Computed values

[DFT (PBEsol)] Ag4Au [No. 139]: V/N = 16.7 Å³/atom
[HSEsol] AgKF6 [No. 166], (11-20) facet, 3.8-Å-thick slab: calculated smallest direct gap = 3.777 eV